Computed values

acid dissociation [YF(H2O)7]²⁺ ⇌ [YF(OH)(H2O)6]⁺ + H⁺ in water by r2SCAN-D4/SMD//B3LYP-D4 with no outer waters and a literature proton hydration energy (remark: the same calculation in ωB97M-V/SMD missed its lab check; the method's mean absolute error on like measurements is 4.0 log units) -> negative base-10 logarithm of the acid dissociation constant at 25 °C 10.1
gas-phase silylation Rh(C2H4)2Cp + SiH4 → Rh(C2H4)2(SiH3) + CpH by r2SCAN-D4//ωB97X-D3(BJ) (remark: not checked against measurements; a lower saddle may exist) -> 298 K enthalpy of the transition structure for elementary step 1 of 2 on the singlet PES relative to infinitely separated reactants 127.9 kJ/mol